- MnSrRb2F6 (No. 225): r2SCAN+U shifted to the HSE06 gap direct optical absorption onset E_onset at 10 μm⁻¹ 8.92 eV, direct absorption coefficient at 589 nm 0.00 per μm, photovoltaic efficiency limit of a 0.5 μm film from direct optical transitions 0.0 %
- SnRhS3 (No. 11): r2SCAN+rVV10 V/N 19.8 Å³/atom
- Zn3CeRb2F12 (No. 166): r2SCAN meta-GGA V/N 15.3 Å³/atom
- cubic perovskite CoMgH3: r2SCAN meta-GGA me* 1.50 m_e
- VMnKTe3 (No. 11): r2SCAN+rVV10 shifted to the HSE06 gap calculated absorption onset relative to the band gap 0.27 eV, direct optical absorption onset E_onset at 10 μm⁻¹ 1.07 eV, direct absorption coefficient at 589 nm 18 per μm, photovoltaic efficiency limit of a 0.5 μm film from direct optical transitions 4.3 %
- ZnCuLa2 (No. 225): r2SCAN meta-GGA shortest La–Cu bond length 3.21 Å, shortest La–Zn bond length 3.21 Å
- Zr4CoSi (I422): r2SCAN meta-GGA total magnetic moment per atom 0.00 Bohr magnetons per atom
- HgInCl (I4/mmm): r2SCAN+rVV10 occupied Cl 3p band centre relative to EF -4.67 eV
- SrFe2PN (Cmcm): r2SCAN meta-GGA shortest Fe–N bond length 1.85 Å, shortest Fe–P bond length 2.43 Å, shortest Sr–N bond length 2.62 Å
- C15H19AuClN3O (No. 4): r2SCAN+rVV10 distance to the convex hull 201 meV atom⁻¹, atomization energy per atom 4.68 eV/atom, mass per unit volume 2.07 g/cm^3, E_form (SOC) -0.115 eV/atom
- Ba8P5I (I-4): r2SCAN+rVV10 Vzz at the I nucleus 3.33 ×10²¹ V/m², asymmetry parameter of the electric field gradient at I 0.00, I NQCC (absolute value) 55.5 MHz, highest pure quadrupole resonance frequency of iodine 16.6 MHz
- Ga3NiLa3 (No. 12): r2SCAN meta-GGA V/N 24.7 Å³/atom
- Rh3Te2 (No. 11): r2SCAN meta-GGA DOS at EF with SOC 0.40 per eV per atom
- PuFr2Se3 (No. 12): r2SCAN+rVV10 saturation magnetisation μ_0M_s 0.21 T
- Nb4Mn2In5 (P2/m): r2SCAN meta-GGA V/N 18.9 Å³/atom
- CaSr2Te3 (No. 164): r2SCAN+rVV10 Ca NQCC (absolute value) 0.230 MHz, highest pure quadrupole resonance frequency of calcium 0.049 MHz
- In2Au3Ag7 (No. 65): r2SCAN meta-GGA optical absorption per unit volume of a small spherical particle in water between 400 and 700 nm 24 μm²/μm³, optical absorption per unit volume of a small spherical particle in water between 700 and 1350 nm 1.7 μm²/μm³
- Sr2BiZrO6 (P21/c): r2SCAN meta-GGA total magnetic moment per atom 0.00 Bohr magnetons per atom
- Pb2NaIO6 (No. 225): r2SCAN meta-GGA distance to the convex hull 31 meV atom⁻¹, atomization energy per atom 3.54 eV/atom, mass per unit volume 8.06 g/cm^3, E_form (SOC) -0.956 eV/atom
- InRh3Mg2 (No. 65): r2SCAN meta-GGA interband part of Im ε(ω) at a photon energy of 0.5 eV 41, interband part of Im ε(ω) at a photon energy of 0.75 eV 23, interband part of Im ε(ω) at a photon energy of 1 eV 17, interband part of Im ε(ω) at a photon energy of 1.25 eV 14, interband part of Im ε(ω) at a photon energy of 1.5 eV 15, interband part of Im ε(ω) at a photon energy of 2 eV 15
- In2Y2Sr (No. 127): r2SCAN meta-GGA d ln μ/d ln V of the magnetic moment μ 0.53, bulk modulus B 46.5 GPa
- SnPd2SrSi (No. 129): r2SCAN meta-GGA interband part of Im ε(ω) at a photon energy of 3 eV 4.3, interband part of Im ε(ω) at a photon energy of 5 eV 7.1
- VNbO4 (No. 109): r2SCAN+U saturation magnetisation μ_0M_s 0.35 T
- Al3Ga2Ag2 (No. 2): r2SCAN meta-GGA ρλ along the worst axis 11.6 ×10⁻¹⁶ Ω m²
- AmRbO2 (No. 194): r2SCAN meta-GGA real permittivity ε′ at 633 nm 4.8, imaginary part of the dielectric function at 633 nm 0.93
- Ga5RuNi4 (No. 123): r2SCAN meta-GGA real permittivity ε′ at 633 nm -0.74, imaginary part of the dielectric function at 633 nm 14
- SnAuYb (No. 44): r2SCAN meta-GGA optical absorption per unit volume of a small spherical particle in water between 400 and 700 nm 16 μm²/μm³, optical absorption per unit volume of a small spherical particle in water between 700 and 1350 nm 4.6 μm²/μm³
- PdHBr4 (C2/c): r2SCAN+rVV10 palladium 4d density of states at the Fermi energy per eV per palladium atom 0.52, hydrogen 1s density of states at the Fermi energy per eV per hydrogen atom 0.001, bromine 4p density of states at the Fermi energy per eV per bromine atom 0.28
- TaTiSbO6 (No. 163): r2SCAN meta-GGA average Bader charge of Ti 2.33 e, average Bader charge of Ta 2.99 e, average Bader charge of Sb 2.14 e, average Bader charge of O -1.24 e
- RhTi2 (No. 139): r2SCAN meta-GGA average interband contribution to Im(ε) in the 800–2500 nm range 45
- Fe2La2B2C (No. 12): r2SCAN meta-GGA (remark: metallic, and in good metals electrons carry most of the heat) Pugh ratio (K/G) 2.10, longitudinal sound velocity 4.88 km/s, transverse speed of sound 2.63 km/s, average elastic wave velocity vm 2.94 km/s, Debye temperature 352 K, lower limit of lattice thermal conductivity 0.91 W/(m·K)
- AlCoZr4 (No. 97): r2SCAN meta-GGA interband part of Im ε(ω) at a photon energy of 3 eV 11, interband part of Im ε(ω) at a photon energy of 5 eV 9.2